r2SCAN+rVV10 gives Cu_3 cluster on the clean α-MoO3(010) surface (lowest heaped or upright form) a minimum Cu–Cu distance within the cluster of 2.28 Å, a nearest-neighbor distance to a surface O atom of 1.93 Å, a Bader charge transfer from the cluster to the support (positive when the cluster loses electrons) of 1.20 e, a Hirshfeld net spin population N↑ − N↓ of the cluster of 0.0 Bohr magnetons and a cluster/support interaction energy with the isolated cluster kept at its adsorbed geometry (positive for attraction) of 4.73 eV.
r2SCAN+rVV10 gives Cu_6 cluster on the clean α-Al2O3(0001) surface (lowest heaped or upright form) a minimum Cu–Cu distance within the cluster of 2.27 Å, a nearest-neighbor distance to a surface O atom of 1.93 Å, a Bader charge transfer from the cluster to the support (positive when the cluster loses electrons) of 0.04 e, a Hirshfeld net spin population N↑ − N↓ of the cluster of 0.0 Bohr magnetons and a cluster/support interaction energy with the isolated cluster kept at its adsorbed geometry (positive for attraction) of 5.66 eV.
r2SCAN+rVV10 predicts that a 3-atom Cu cluster on hydroxylated monoclinic HfO2(-111), with 2.3 terminal OH and 2.3 bridging OH per nm² (lowest flat-lying form) has a minimum Cu–Cu distance within the cluster of 2.31 Å, a nearest-neighbor distance to a surface O atom of 1.94 Å, a Bader charge transfer from the cluster to the support (positive when the cluster loses electrons) of 0.28 e, a Hirshfeld net spin population N↑ − N↓ of the cluster of 0.5 Bohr magnetons and a cluster/support interaction energy with the isolated cluster kept at its adsorbed geometry (positive for attraction) of 3.51 eV.
r2SCAN+rVV10 predicts that Cu2 supported on Si(100)-2×1 saturated with OH and H (one of each per dimer, all OH on the same side of the row) (lowest flat-lying form) (remark: an atom lies within the surface) has a minimum Cu–Cu distance within the cluster of 2.26 Å, a nearest-neighbor distance to a surface H atom of 1.72 Å, a Bader charge transfer from the cluster to the support (positive when the cluster loses electrons) of 0.04 e, a Hirshfeld net spin population N↑ − N↓ of the cluster of 0.0 Bohr magnetons and a cluster/support interaction energy with the isolated cluster kept at its adsorbed geometry (positive for attraction) of 2.92 eV.
r2SCAN+rVV10 predicts that Cu_4 on TiN(111) with the next N plane completely substituted by O (lowest heaped or upright form) (remark: an idealized termination) has a minimum Cu–Cu distance within the cluster of 2.33 Å, a nearest-neighbor distance to a surface O atom of 1.86 Å, a Bader charge transfer from the cluster to the support (positive when the cluster loses electrons) of 1.32 e, a Hirshfeld net spin population N↑ − N↓ of the cluster of 0.0 Bohr magnetons and a cluster/support interaction energy with the isolated cluster kept at its adsorbed geometry (positive for attraction) of 4.45 eV.
r2SCAN+rVV10 predicts that a 4-atom Cu cluster on bare GaN(10-10) (lowest flat-lying form) (remark: the flat form isn't level) has a minimum Cu–Cu distance within the cluster of 2.27 Å, a nearest-neighbor distance to a surface N atom of 1.91 Å, a Bader charge transfer from the cluster to the support (positive when the cluster loses electrons) of 0.48 e, a Hirshfeld net spin population N↑ − N↓ of the cluster of 0.0 Bohr magnetons and a cluster/support interaction energy with the isolated cluster kept at its adsorbed geometry (positive for attraction) of 6.44 eV.
r2SCAN+rVV10 predicts that a cluster of 3 Cu atoms on a MoS2 monolayer (lowest flat-lying form) has a minimum Cu–Cu distance within the cluster of 2.30 Å, a nearest-neighbor distance to a surface S atom of 2.17 Å, a Bader charge transfer from the cluster to the support (positive when the cluster loses electrons) of 0.59 e, a Hirshfeld net spin population N↑ − N↓ of the cluster of 0.3 Bohr magnetons and a cluster/support interaction energy with the isolated cluster kept at its adsorbed geometry (positive for attraction) of 2.61 eV.
r2SCAN+rVV10 predicts that a 6-atom copper cluster adsorbed on the α-cristobalite SiO2(101) surface bearing 2.4 trimethylsiloxy and 2.4 OH groups per nm² (lowest heaped or upright form) (remark: may include a change of the surface itself; an atom lies within the surface) has a minimum Cu–Cu distance within the cluster of 2.27 Å, a nearest-neighbor distance to a surface H atom of 1.87 Å, a Bader charge transfer from the cluster to the support (positive when the cluster loses electrons) of 0.14 e, a Hirshfeld net spin population N↑ − N↓ of the cluster of 0.0 Bohr magnetons and a cluster/support interaction energy with the isolated cluster kept at its adsorbed geometry (positive for attraction) of 2.22 eV.
r2SCAN+rVV10 predicts that adsorbed Cu cluster of size n = 6 on Ru(0001) (lowest heaped or upright form) has a minimum Cu–Cu distance within the cluster of 2.32 Å, a nearest-neighbor distance to a surface Ru atom of 2.50 Å, a Bader charge transfer from the cluster to the support (positive when the cluster loses electrons) of 0.16 e, a Hirshfeld net spin population N↑ − N↓ of the cluster of 0.0 Bohr magnetons and a cluster/support interaction energy with the isolated cluster kept at its adsorbed geometry (positive for attraction) of 11.52 eV.
r2SCAN+rVV10 gives adsorbed Cu cluster of size n = 3 on Pt(111) (lowest flat-lying form) (remark: the program warned about an electronic state) a minimum Cu–Cu distance within the cluster of 2.51 Å, a nearest-neighbor distance to a surface Pt atom of 2.49 Å, a Bader charge transfer from the cluster to the support (positive when the cluster loses electrons) of 0.81 e, a Hirshfeld net spin population N↑ − N↓ of the cluster of 0.0 Bohr magnetons and a cluster/support interaction energy with the isolated cluster kept at its adsorbed geometry (positive for attraction) of 8.05 eV.
r2SCAN+rVV10 predicts that a 5-atom Cu cluster on bare Ge(100), with buckled dimers (p(2×2)) (lowest heaped or upright form) (remark: may include a change of the surface itself; an atom lies within the surface) has a minimum Cu–Cu distance within the cluster of 2.39 Å, a nearest-neighbor distance to a surface Ge atom of 2.42 Å, a Bader charge transfer from the cluster to the support (positive when the cluster loses electrons) of 0.45 e, a Hirshfeld net spin population N↑ − N↓ of the cluster of 0.0 Bohr magnetons and a cluster/support interaction energy with the isolated cluster kept at its adsorbed geometry (positive for attraction) of 9.16 eV.
GGA-PBEsol gives a cluster of 6 Cu atoms on adsorbate-free tetragonal W2N(001) isostructural with β-Mo2N (lowest flat-lying form) (remark: the surface is metastable, as it has a lower form; the flat form isn't level) a minimum Cu–Cu distance within the cluster of 2.38 Å, a nearest-neighbor distance to a surface N atom of 2.11 Å, a Bader charge transfer from the cluster to the support (positive when the cluster loses electrons) of -1.15 e, a Hirshfeld net spin population N↑ − N↓ of the cluster of 0.0 Bohr magnetons and a cluster/support interaction energy with the isolated cluster kept at its adsorbed geometry (positive for attraction) of 14.89 eV.
r2SCAN+rVV10 predicts that a 3-atom copper cluster supported on monolayer SnS2 in the 1T phase (lowest heaped or upright form) has a minimum Cu–Cu distance within the cluster of 2.31 Å, a nearest-neighbor distance to a surface S atom of 2.18 Å, a Bader charge transfer from the cluster to the support (positive when the cluster loses electrons) of 0.97 e, a Hirshfeld net spin population N↑ − N↓ of the cluster of 0.0 Bohr magnetons and a cluster/support interaction energy with the isolated cluster kept at its adsorbed geometry (positive for attraction) of 4.17 eV.
GGA-PBEsol predicts that Cu_5 cluster on bare TaN(100) with a distorted cubic structure of the substrate (lowest heaped or upright form) (remark: a soft, vacancy-free slab, unlike the real crystal) has a minimum Cu–Cu distance within the cluster of 2.33 Å, a nearest-neighbor distance to a surface N atom of 1.93 Å, a Bader charge transfer from the cluster to the support (positive when the cluster loses electrons) of -0.13 e, a Hirshfeld net spin population N↑ − N↓ of the cluster of 0.0 Bohr magnetons and a cluster/support interaction energy with the isolated cluster kept at its adsorbed geometry (positive for attraction) of 6.70 eV.
r2SCAN+rVV10 gives adsorbed Cu cluster of size n = 2 on W(110) (lowest flat-lying form) a minimum Cu–Cu distance within the cluster of 2.50 Å, a nearest-neighbor distance to a surface W atom of 2.48 Å, a Bader charge transfer from the cluster to the support (positive when the cluster loses electrons) of -0.46 e, a Hirshfeld net spin population N↑ − N↓ of the cluster of 0.0 Bohr magnetons and a cluster/support interaction energy with the isolated cluster kept at its adsorbed geometry (positive for attraction) of 6.14 eV.
GGA-PBEsol gives copper cluster (n = 5) on a bare RuO2(110) substrate (lowest flat-lying form) (remark: the slab's magnetism may be an artefact; the flat form may be barely stable, or a saddle) a minimum Cu–Cu distance within the cluster of 2.35 Å, a nearest-neighbor distance to a surface O atom of 1.91 Å, a Bader charge transfer from the cluster to the support (positive when the cluster loses electrons) of 1.71 e, a Hirshfeld net spin population N↑ − N↓ of the cluster of 0.0 Bohr magnetons and a cluster/support interaction energy with the isolated cluster kept at its adsorbed geometry (positive for attraction) of 8.03 eV.